DFT results

Calculations on an unbroken Si–Si bond near the interface of SiO₂ with relaxed Si₀.₂₅Ge₀.₇₅(001) (0.7 Å into the Si0.25Ge0.75 from interface 2, at a site bonded to 2 Ge + 1 O + 1 Si) with HISS (remark: one site in one model; shallow levels aren't counted) yield a lowest-energy charge state over the entire Si₀.₂₅Ge₀.₇₅ bandgap of 0.00 e.